ordered NbMoS<sub>3.5</sub>Se<sub>0.5</sub> (Pm), V<sub>S</sub><sup>0</sup> (site 1 of 7), 24-atom cell by HSE06+D3(BJ) -> density of electronic states g(E) within roughly 0.4 eV on either side of the Fermi level 0.320 states/eV per atom
KGeF<sub>3</sub> (P2<sub>1</sub>/m) by SevenNet-l3i5+D3(BJ) (machine-learned potential) -> mean atomic volume 18.2 Å³ per atom
PtCu<sub>3</sub>Al (R3m), V<sub>Cu</sub><sup>0</sup> (next to 3 Al and 9 Cu), 35-atom cell by WC -> density of electronic states g(E) within roughly 0.4 eV on either side of the Fermi level 0.400 states/eV per atom
ordered Hf<sub>4.5</sub>Ti<sub>0.5</sub>In (P4/mmm), Zr<sub>Hf</sub> (site 2 of 4), 1 in 18 by GGA-PBEsol -> density of electronic states g(E) within roughly 0.4 eV on either side of the Fermi level 1.061 states/eV per atom
HfTi<sub>2</sub>Al<sub>4</sub> (I4/mmm) by GGA-PBEsol -> E<sub>form</sub> -0.39 eV atom⁻¹
Pd<sub>4</sub>Au (Immm), (001) face, 20.8 Å film by optPBE-vdW -> work function 5.19 eV
UNI (P4/nmm), two-dimensional crystal, 1 layer by LDA -> maximum spin magnetic moment on a single atom 1.785 μ_B
NiPd<sub>5</sub>Sn<sub>8</sub> (P1) by GGA-PBEsol -> mean atomic volume 19.8 Å³ per atom
CsRbAgSb (P21/m), neutral Sb vacancy, 32-atom cell by DD-r²SCANH (remark: doubtful) -> net magnetic moment of the simulation cell (spin only) 1 μ_B
Ba<sub>2</sub>Ag<sub>6</sub>As<sub>5</sub> (I4/mmm), V<sub>Ag</sub><sup>0</sup> (4-fold site), 26-atom cell by HSE -> density of electronic states g(E) within roughly 0.4 eV on either side of the Fermi level 0.233 states/eV per atom
ordered Mn<sub>4</sub>OsSi<sub>0.5</sub>Ge<sub>0.5</sub> (C2/m) by HSE -> density of electronic states g(E) within roughly 0.4 eV on either side of the Fermi level 0.494 states/eV per atom, spin polarization around the Fermi energy -24.45 %, maximum spin magnetic moment on a single atom 3.810 μ_B
Na<sub>3</sub>WO<sub>3</sub>F<sub>3</sub> (R3) by LDA -> E<sub>form</sub> -2.84 eV atom⁻¹